Simulation summary

Ru(0001), with a quarter layer of O in hcp hollows (2×2), band of the skeletal bend at N bonded to two C and two Ru (mixed with the Hf-N stretch of N bonded to two C and Hf; motion of the slab's own bonds; the lower in wavenumber of 2 such; one mode per cell) at the reacting site after the step Hf(NMe2)4 → Hf(NMe2)3* + NMe2*, 1.0 nm² cell; r²SCAN+rVV10 (remark: the product may have lower forms); contribution of the assigned motion to the band 20 %
Si(100)-(2×1):H surface (initially one H per dimer atom) with HCl added at a coverage of 5.1 nm⁻², recoil ejection of SiH3 from the surface, SiH3 with 1 Si-Si bond to the surface given a translational kick straight out along the normal, its Si starting 2.39 Å under the highest atom, in a 1.18 nm² cell at 0 K; r²SCAN molecular dynamics (remark: not checked against measurements); estimated outward kinetic energy of the ejected SiH3 after a recoil of 4.047 eV 0.17 eV; estimated outward kinetic energy of the ejected SiH3 after a recoil of 4.27 eV 0.36 eV
bare Ge(100) with asymmetric dimers in a p(2×2) arrangement, reaction MeOH → OMe* + H* (dissociative adsorption), A = 1.28 nm² per surface cell; transition-state theory on rev-vdW-DF2//r²SCAN+rVV10 (remark: r2SCAN+rVV10 missed its lab check on barriers); log10 of the gas-surface reaction rate in s⁻¹ per free site at a reactant gas pressure of 1 Torr and 100 °C 0.7; log10 of the gas-surface reaction rate in s⁻¹ per free site at a reactant gas pressure of 1 Torr and 200 °C 0.7; log10 of the gas-surface reaction rate in s⁻¹ per free site at a reactant gas pressure of 1 Torr and 300 °C 0.8; log10 of the gas-surface reaction rate in s⁻¹ per free site at a reactant gas pressure of 1 Torr and 400 °C 0.8; log10 of the rate constant in s⁻¹ from the adsorbed state at 100 °C 4.1; log10 of the rate constant in s⁻¹ from the adsorbed state at 200 °C 5.9
alpha-quartz O2Si [P3221, No. 154], (N_{O}–Na_{i}) defect complex, lowest-energy structure taken separately for each charge; DD-r²SCAN (remark: the supercell may bias an open shell's anisotropy; not checked against measurements); dΔE_f/dε for (001) in-plane biaxial strain (positive in tension), q = +1, ε_F = 0 at the VBM -94 meV/%; dE_f/dε for uniaxial stress ∥ [100] (ε > 0 in tension, q = +1, E_F = E_VBM, min. over orientations) -76 meV/%; upper limit over orientations of the formation energy vs. tensile strain slope, uniaxial stress along [100], charge +1, Fermi energy at the valence band edge 1 meV/%